compound, symmetry, functional, E_form [eV atom⁻¹]
TiTaSe₂Te₂, Pm, MACE-MPA-0 (machine-learned potential), -0.78
Tm₃Co₆Sn₅ intermetallic, Immm, DFT-PBE, -0.33